Computed values

Q: What does GGA-PBEsol give for Mg2CdZnS3Te [Pm]?
A: The mean interatomic distance between cadmium and its 4 nearest neighbouring atoms is 2.534 Å and the mean interatomic distance between magnesium and its 4 nearest neighbouring atoms is 2.538 Å.

Task: estimate the HSE result for ordered Mg$_{0.5}$Cd$_{0.5}$S [Cm].
Answer: mean interatomic distance between cadmium and its 4 nearest neighbouring atoms 2.542 Å

Task: estimate the HSE result for Ag$_4$CdHgSi$_2$Se$_2$Te$_6$ [Cm].
Answer: mean interatomic distance between cadmium and its 4 nearest neighbouring atoms 2.841 Å and mean interatomic distance between mercury and its 4 nearest neighbouring atoms 2.851 Å

Task: estimate the HSE result for CuCdGaS$_3$ [Cm].
Answer: mean interatomic distance between cadmium and its 4 nearest neighbouring atoms 2.520 Å

Q: What does HSE give for Mg2MnCdS2Te2 [Cm]?
A: The mean interatomic distance between cadmium and its 4 nearest neighbouring atoms is 2.710 Å and the mean interatomic distance between manganese and its 4 nearest neighbouring atoms is 2.632 Å.